Calculated properties

Calculations on Mg_Ga + H near the interface of amorphous Al2O3 on amorphous InGaZnO4 (2.3 Å into the amorphous InGaZnO4 from interface 1) with HSE06 hybrid DFT (remark: one site in one model) yield a total spin magnetisation in charge state +1 of 1 Bohr magnetons and a maximum on-site spin moment from Hirshfeld partitioning, on O, charge state +1 of 0.49 Bohr magnetons.
With HSE06 hybrid DFT, we obtain for an O vacancy near the interface of monoclinic HfO2(001) on amorphous SiO2 (0.5 Å into the monoclinic HfO2 from interface 2, at a site bonded to 2 Hf + 1 Si) (remark: one site in one model) a total spin magnetisation in charge state +2 of 0.00 Bohr magnetons and a shortest Si-Hf distance across the vacancy in charge state +2 of 3.97 angstrom.
Calculations on a Si vacancy near the interface of SiO2 on 4H-SiC(11-20) (2.2 Å into the 4H-SiC from interface 2, at a site bonded to 4 C) with HSE06 hybrid DFT (remark: one site in one model; the defect moves or rebonds away from this site) yield a total spin magnetisation in charge state -2 of 0.00 Bohr magnetons and a shortest C-C distance across the vacancy in charge state -2 of 1.61 angstrom.
With HSE06 hybrid DFT, we obtain for an O vacancy with added N near the interface of amorphous SiO2 on amorphous InGaZnO4 (model 2) (1.3 Å into the amorphous InGaZnO4 from interface 2) (remark: one site in one model) a total spin magnetisation in charge state +1 of 0.00 Bohr magnetons, a N–O bond length, the shortest bond of the N atom, in charge state +1 of 1.502 angstrom and an IAO partial charge on N (charge state +1) of -0.69 e.
Calculations on a three-Ga-backed N dangling-bond trap near Si3N4 on polar-face GaN (1.1 Å into the GaN from interface 2, the N face, (000-1), of GaN against Si3N4) with HSE06 hybrid DFT (remark: one site in one model) yield a total spin magnetisation in charge state -1 of 0.00 Bohr magnetons, a N–Ga bond length, the shortest bond of the N atom, in charge state -1 of 1.842 angstrom and an IAO partial charge on N (charge state -1) of -0.93 e.
With HSE06+D3(BJ), we obtain for an O dangling bond (backed by three Hf) near the interface of amorphous HfO2 on monolayer MoS2 (2.0 Å into the amorphous HfO2 from interface 1) (remark: one site in one model) a total spin magnetisation in charge state -1 of 0.00 Bohr magnetons, an O–Hf bond length, the shortest bond of the O atom, in charge state -1 of 2.154 angstrom and an IAO partial charge on O (charge state -1) of -0.88 e.
Calculations on V_O + 2H near the interface of a-Al2O3 on bixbyite In2O3(001) (2.4 Å into the bixbyite In2O3 from interface 1) with HSE06 hybrid DFT (remark: one site in one model) yield a total spin magnetisation in charge state 0 of 0.00 Bohr magnetons.
With HSE06 hybrid DFT, we obtain for interstitial H near the interface of amorphous Al2O3 on amorphous InGa3Zn2O8 (2.4 Å into the amorphous Al2O3 from interface 2, bonded to 1 O at charge +1, bonded to 2 Al at charge -1) (remark: one site in one model) a total spin magnetisation in charge state 0 of 1 Bohr magnetons, an IAO partial charge on H (charge state 0) of 0.05 e and a maximum on-site spin moment from Hirshfeld partitioning, on H, charge state 0 of 0.43 Bohr magnetons.
Calculations on free-standing 2H-WS2 monolayer with an Ti interstitial inside the layer with HSE06 hybrid DFT (remark: the same atoms are lower as another defect; such sites, shapes and spins missed their lab check) yield a total spin magnetisation (q = -1) of 1 Bohr magnetons, a separation between the Ti atom and its closest neighbour, S, for q = -1 of 2.27 angstrom, a Bader charge on Ti (q = -1) of 1.48 e, a total spin magnetisation (q = -2) of 0.0 Bohr magnetons, a separation between the Ti atom and its closest neighbour, W, for q = -2 of 2.25 angstrom and a Bader charge on Ti (q = -2) of 1.42 e.
Calculations on V_O with 2 added F near the a-HfO2/a-InGaZn4O7 interface (1.8 Å into the amorphous InGaZn4O7 from interface 1) with HSE06 hybrid DFT (remark: one site in one model) yield a total spin magnetisation in charge state 0 of 0.00 Bohr magnetons.
Calculations on H_i near the a-Al2O3/a-SiO2 interface (2.5 Å into the amorphous Al2O3 from interface 2, bonded to 1 O at charge +1, bonded to 2 Al at charge -1) with HSE06 hybrid DFT (remark: one site in one model) yield a total spin magnetisation in charge state 0 of 1 Bohr magnetons, a H–O bond length, the shortest bond of the H atom, in charge state 0 of 1.284 angstrom, an IAO partial charge on H (charge state 0) of 0.09 e and a maximum on-site spin moment from Hirshfeld partitioning, on H, charge state 0 of 0.25 Bohr magnetons.
With HSE06 hybrid DFT, we obtain for W-site Ru in free-standing 2H-WSe2 single layer (remark: such sites, shapes and spins missed their lab check) a total spin magnetisation (q = +2) of 0.0 Bohr magnetons, a separation between the Ru atom and its closest neighbour, Se, for q = +2 of 2.49 angstrom, a Bader charge on Ru (q = +2) of 0.24 e, a total spin magnetisation (q = +1) of 1 Bohr magnetons, a separation between the Ru atom and its closest neighbour, Se, for q = +1 of 2.44 angstrom and a Bader charge on Ru (q = +1) of 0.27 e.